Ru$_6$NbTa$_2$Ti$_3$ [Fmm2], vanadium dopant on a Ti site (site 3 of 3), 1 in 6 by r2SCAN+D3(BJ) => electronic DOS in a window of about ±0.4 eV centered on the Fermi energy 0.918 states/eV per atom, spin polarization P close to the Fermi level 17.56 %, cell spin magnetic moment 2.62 μ_B, largest atomic spin magnetic moment 1.805 μ_B
InAu$_2$Zr$_3$ [P4/mmm], neutral In vacancy (V$_\text{In}$), 24-atom cell by HSE12s => electronic DOS in a window of about ±0.4 eV centered on the Fermi energy 0.859 states/eV per atom
VCoSi [Pnma], (001) surface, 6.8 Å film by r²SCAN => ⟨d$_{NN}$⟩ 2.313 Å, film thickness t from the outermost nuclear positions 5.359 Å, closest atom–atom distance 2.234 Å
Y4Cu4O4SeS3 [I4mm] by HSE06 => theoretical energy band gap 2.60 eV
Ag7Cu2 [P-3m1], (10-10) surface, 9.8 Å film by r²SCAN => E$_{surf}$ 0.99 J m-2
Al$_2$NiSc [Cmcm], (001)-oriented surface, 6.6 Å film by HSE06 (remark: doubtful: it includes the strain energy of another functional's geometry) => E$_{surf}$ 2.11 J m-2
SrCsBr$_3$ [R3c], (11$\bar{2}$0)-oriented surface, 16.7 Å film by MACE-MPA-0 (machine-learned potential) (remark: doubtful) => E$_{surf}$ 0.19 J m-2
TaRuNiCu [Pmmm], Fe substituting for Cu, 1 in 8 by PBEsol => cell length a 3.559 Å, b-axis lattice constant 3.751 Å, cell length c 3.890 Å, mean distance between the dopant and its 12 nearest neighbours 2.626 Å, relative variation of the volume per atom -0.301 %
GaRhSe$_3$ [P2$_1$/m], nanosheet, 3 layers by r2SCAN+rVV10 => ionization energy 5.72 eV
Sn$_2$Ag$_5$Pd [P3m1], Li dopant on an Ag site (Li$_\text{Ag}$) (site 3 of 5), 20% Li by HISS => electronic DOS in a window of about ±0.4 eV centered on the Fermi energy 0.269 states/eV per atom
LiNbO3-type SnZnO$_3$ by LAK (remark: doubtful: it includes the strain energy of another functional's geometry) => formation energy per atom -1.87 eV atom⁻¹
Nb$_2$ZrC$_2$ [Immm], (100)-oriented surface, 4.8 Å film by PET-OMAD-S (machine-learned potential) => E$_{surf}$ 3.16 J m-2